Task: estimate the Meep, on r2SCAN with the gap of HSE06 result for the nickel oxide NiO2 (C2/m, monoclinic) (gap: HSE06, wavelength: 365, period: 100, width: 30, height: 200).
Answer: wire-grid extinction ratio at 365 nm 63.6 dB and wire-grid transmittance at 365 nm 52 %

Q: What does r2SCAN give for the (001) surface of GeO2 (P2/m)?
A: The surface energy is 1.00 J/m².